Task: estimate the r2SCAN+rVV10 result for NF3 adsorbed on bare Al(111) (coverage 0.91 per nm², intact) (remark: at best metastable, as a reacted form is lower in r2SCAN+rVV10).
Answer: shortest nonbonded distance from F of the adsorbed species to Al of the substrate surface 3.51 Å and largest F-N bond length change upon adsorption 0.003 Å